First-principles data

| compound | theory | remark | result |
|---|---|---|---|
| Cr(110)/Al-terminated Nb₂AlC(0001) interface | r2SCAN+rVV10 | - | separation work 3.77 J/m^2; effective work of adhesion min(W_sep, 2γ_metal) 3.77 J/m^2; Young–Dupré contact angle 78.2 deg; interfacial separation 2.15 Å |
| cubic GeTe(100) grown on cubic Hg₃S₂Cl₂(100) | r2SCAN+rVV10 | - | ideal work of separation (W_sep) 0.783 J/m^2; minimum atom–atom distance between film and substrate 2.28 Å; interface dipole potential -1.17 eV |
| tetragonal Hf₃Te₂(001) grown on CuAu-I-type MnPt(001) | r2SCAN+rVV10 | - | ideal work of separation (W_sep) 1.26 J/m^2; minimum atom–atom distance between film and substrate 2.65 Å; contact potential difference Φ(film) − Φ(substrate) -1.09 eV |
| face-centered cubic Al(100) grown on tetragonal InPS₄(100) | r2SCAN+rVV10 | this method failed a lab check: work of separation | ideal work of separation (W_sep) 0.778 J/m^2 |
| monoclinic TaTe₂(201̄) grown on hexagonal Hf(0001) | r2SCAN+rVV10 | - | ideal work of separation (W_sep) 1.83 J/m^2; minimum atom–atom distance between film and substrate 2.82 Å; contact potential difference Φ(film) − Φ(substrate) 0.342 eV |
| monoclinic Nb₆C₅(111̄) grown on Td-TaIrTe₄(001) | r2SCAN+rVV10 | - | ideal work of separation (W_sep) 1.37 J/m^2; minimum atom–atom distance between film and substrate 2.72 Å; contact potential difference Φ(film) − Φ(substrate) -0.926 eV |
| face-centered cubic Pt(111) grown on face-centered cubic Au(111), coincidence cell 2 | r2SCAN+rVV10 | - | ideal work of separation (W_sep) 3.46 J/m^2; minimum atom–atom distance between film and substrate 2.82 Å; contact potential difference Φ(film) − Φ(substrate) 0.432 eV |
| F-43m BN(100) on P42/nmc HfO2(001), fit 2 | r2SCAN+rVV10 | - | ideal work of separation (W_sep) 4.86 J/m^2; minimum atom–atom distance between film and substrate 1.57 Å; interface dipole potential 3.31 eV |
| cubic GaAs(110) grown on tetragonal BaTiO₃(110) | r2SCAN+rVV10 | - | ideal work of separation (W_sep) 1.17 J/m^2; minimum atom–atom distance between film and substrate 1.95 Å; interface dipole potential 1.60 eV |
| tetragonal MgF₂(100) grown on orthorhombic perovskite BaTiO₃(100), coincidence cell 2 | r2SCAN+rVV10 | - | ideal work of separation (W_sep) 0.652 J/m^2; minimum atom–atom distance between film and substrate 1.97 Å; interface dipole potential 0.656 eV |
| Cmcm BaPdS2(110) on R-3m GeSb2Te4(0001) | r2SCAN+rVV10 | - | ideal work of separation (W_sep) 0.324 J/m^2; minimum atom–atom distance between film and substrate 3.26 Å; interface dipole potential -0.902 eV |
| Fm-3m NaCl(110) on F-43m AlSb(110), fit 2 | r2SCAN+rVV10 | - | ideal work of separation (W_sep) 0.271 J/m^2; minimum atom–atom distance between film and substrate 2.33 Å; interface dipole potential -1.67 eV |